## N3Sc2Y [Cmcm, orthorhombic]
PET-OMat-S (machine-learned potential) results
lowest zone-centre optic mode frequency (negative when imaginary): 133.2 cm^-1